Simulation summary

Within DFT-r2SCAN, an O atom (bonded to 1 In and 2 Ga at 1.97 to 2.07 Å) in In-Ga-Zn oxide (amorphous, 1:4:1 metal atomic ratio) (melt-quench model no. 5, without defects) (remark: such values missed their lab check; a learned potential made the glass) is found to have a C_Q(¹⁷O) of 3.23 MHz and a quadrupolar asymmetry parameter ηQ of 0.54.
An O atom (bonded to 1 In, 1 Ga and 2 Zn; 2.75 Å from the defect) at interstitial H (charge -1; as a hydroxyl; nearest metals In at 2.4 Å, In at 2.6 Å, Zn at 2.6 Å, Zn at 2.8 Å and Ga at 2.9 Å) in a-InGaZnO₄ obtained at a quenching rate of 270 K ps⁻¹ was studied in LAK on r2SCAN geometries (remark: such values missed their lab check; a learned potential made the glass; it may ionize in a larger cell; metals trap two of the electrons, and in HSE06 such forms are almost never as stable as charge +1; includes a lasting rearrangement of the glass), where its C_Q(¹⁷O) equals -2.41 MHz.
An O atom (bonded to 4 In at 2.10 to 2.27 Å) in amorphous In-Zn-O with In:Zn = 5:1 (melt-quench model no. 7, without defects) was studied in HSE06 on r2SCAN geometries (remark: such values missed their lab check; a learned potential made the glass), where its C_Q(¹⁷O) equals 2.06 MHz.
An O atom (bonded to 2 In, 1 Ga and 1 Zn; to 1 In, 1 Ga and 1 Zn without the defect; 2.54 Å from the defect) at interstitial H (charge -1; as H on metal; nearest metals Zn at 1.7 Å, Zn at 1.8 Å, In at 3.0 Å, Ga at 3.0 Å and In at 3.2 Å) in In-Ga-Zn oxide (amorphous, 2:1:2 metal atomic ratio) was studied in DFT-r2SCAN (remark: such values missed their lab check; a learned potential made the glass; usually not the lowest form at this charge), where its C_Q(¹⁷O) equals -3.34 MHz and its quadrupolar asymmetry parameter ηQ equals 0.71.
Within LAK on r2SCAN geometries, an O atom (bonded to 2 In, 1 Ga and 1 Zn; 3.76 Å from the defect) at interstitial H (charge +1; as a hydroxyl; nearest metals In at 2.4 Å, Zn at 2.6 Å, In at 2.6 Å, In at 2.9 Å and Ga at 3.0 Å) in amorphous In-Ga-Zn oxide (In:Ga:Zn = 3:1:1) (remark: such values missed their lab check; a learned potential made the glass) is found to have a C_Q(¹⁷O) of -1.99 MHz.
Within HSE06 on r2SCAN geometries, an O atom (bonded to 1 In and 3 Ga; to 2 In and 2 Ga without the defect; 3.95 Å from the defect) at an O vacancy (charge +2; the missing O was bonded to 2 In and 1 Ga; nearest metals In at 1.6 Å, Ga at 2.6 Å, In at 2.6 Å, Ga at 3.1 Å and Ga at 3.6 Å) in amorphous In-Ga-O with In:Ga = 1:2 (remark: such values missed their lab check; a learned potential made the glass; includes a lasting rearrangement of the glass; the sign means little, as η is near 1) is found to have a C_Q(¹⁷O) of 2.57 MHz.
An O atom (bonded to 1 In and 2 Zn; 2.71 Å from the defect) at an O vacancy (charge +2; the missing O was bonded to 1 Ga and 3 Zn; nearest metals Zn at 1.7 Å, Zn at 2.4 Å, Ga at 2.4 Å, Zn at 3.0 Å and Ga at 3.3 Å) in amorphous In-Ga-Zn oxide (In:Ga:Zn = 1:1:2) was studied in LAK on r2SCAN geometries (remark: such values missed their lab check; a learned potential made the glass; includes a lasting rearrangement of the glass), where its C_Q(¹⁷O) equals 3.44 MHz.
Within DFT-r2SCAN, an O atom (bonded to 2 Ga and 1 Zn; 2.79 Å from the defect) at an O vacancy holding one H (charge +1; as H on metal; the missing O was bonded to 2 Ga and 2 Zn; nearest metals Ga at 1.7 Å, Ga at 2.2 Å, Zn at 2.5 Å, Zn at 2.5 Å and Zn at 2.9 Å) in amorphous Ga-Zn-O with Ga:Zn = 2:1 (remark: such values missed their lab check; a learned potential made the glass) is found to have a C_Q(¹⁷O) of 5.09 MHz and a quadrupolar asymmetry parameter ηQ of 0.28.
Within LAK on r2SCAN geometries, an O atom (bonded to 1 Ga and 3 Zn; 3.80 Å from the defect) at interstitial H (charge -1; as a hydroxyl; nearest metals Zn at 2.4 Å, Zn at 2.5 Å, Zn at 2.6 Å, Zn at 2.6 Å and Zn at 2.8 Å) in amorphous Ga-Zn-O with Ga:Zn = 1:5 (remark: such values missed their lab check; a learned potential made the glass; it may ionize in a larger cell; metals trap two of the electrons, and in HSE06 such forms are almost never as stable as charge +1; includes a lasting rearrangement of the glass) is found to have a C_Q(¹⁷O) of 2.97 MHz.
An O atom (bonded to 3 Ga; 2.77 Å from the defect) at an O vacancy (charge +2; the missing O was bonded to 3 Ga; nearest metals Ga at 2.0 Å, Ga at 2.2 Å, Ga at 2.6 Å, Ga at 3.1 Å and Ga at 3.4 Å) in amorphous Ga2O3 was studied in DFT-r2SCAN (remark: such values missed their lab check; a learned potential made the glass), where its C_Q(¹⁷O) equals 6.65 MHz and its quadrupolar asymmetry parameter ηQ equals 0.27.
An O atom (bonded to 2 In and 2 Zn; 3.74 Å from the defect) at interstitial H (charge -1; as a hydroxyl; nearest metals Zn at 2.3 Å, Zn at 2.4 Å, Zn at 2.7 Å, In at 2.7 Å and In at 3.0 Å) in amorphous In-Zn-O with In:Zn = 2:1 was studied in DFT-r2SCAN (remark: such values missed their lab check; a learned potential made the glass; it may ionize in a larger cell; metals trap two of the electrons, and in HSE06 such forms are almost never as stable as charge +1), where its C_Q(¹⁷O) equals -1.62 MHz and its quadrupolar asymmetry parameter ηQ equals 0.89.
Within HSE06 on r2SCAN geometries, an O atom (bonded to 1 In and 2 Ga; 2.91 Å from the defect) at an O vacancy (charge +2; the missing O was bonded to 3 Ga; nearest metals Ga at 2.2 Å, Ga at 2.3 Å, Ga at 2.3 Å, Ga at 3.4 Å and In at 3.4 Å) in amorphous In-Ga oxide (In:Ga = 1:5) (remark: such values missed their lab check; a learned potential made the glass) is found to have a C_Q(¹⁷O) of 6.19 MHz.
Within DFT-r2SCAN, an O atom (bonded to 2 Ga and 1 Zn; 2.60 Å from the defect) at an O vacancy holding one H (charge +1; as H on metal; the missing O was bonded to 2 Ga and 1 Zn; nearest metals Ga at 1.8 Å, Ga at 1.9 Å, Zn at 2.6 Å, Zn at 2.9 Å and Ga at 3.3 Å) in amorphous Ga-Zn-O with Ga:Zn = 1:1 (remark: such values missed their lab check; a learned potential made the glass) is found to have a C_Q(¹⁷O) of 3.50 MHz and a quadrupolar asymmetry parameter ηQ of 0.83.
An O atom (bonded to 3 In and 1 Ga; 2.99 Å from the defect) at interstitial H (charge -1; as H on metal; nearest metals In at 1.8 Å, In at 1.9 Å, Ga at 2.9 Å, Ga at 3.0 Å and Ga at 3.1 Å) in amorphous In-Ga-Zn oxide (In:Ga:Zn = 3:2:1) was studied in LAK on r2SCAN geometries (remark: such values missed their lab check; a learned potential made the glass; usually not the lowest form at this charge; includes a lasting rearrangement of the glass), where its C_Q(¹⁷O) equals -1.83 MHz.
Within HSE06 on r2SCAN geometries, an O atom (bonded to 2 In and 2 Zn at 1.97 to 2.23 Å) in In-Ga-Zn oxide (amorphous, 2:1:3 metal atomic ratio) (melt-quench model no. 6, without defects) (remark: such values missed their lab check; a learned potential made the glass) is found to have a C_Q(¹⁷O) of -1.93 MHz.
An O atom (bonded to 1 In and 3 Zn; 2.74 Å from the defect) at interstitial H (charge -1; as a hydroxyl; nearest metals Zn at 2.3 Å, Zn at 2.4 Å, In at 2.8 Å, Zn at 3.0 Å and In at 3.0 Å) in amorphous In-Zn-O with In:Zn = 1:2 was studied in DFT-r2SCAN (remark: such values missed their lab check; a learned potential made the glass; it may ionize in a larger cell; metals trap two of the electrons, and in HSE06 such forms are almost never as stable as charge +1), where its C_Q(¹⁷O) equals 2.82 MHz and its quadrupolar asymmetry parameter ηQ equals 0.65.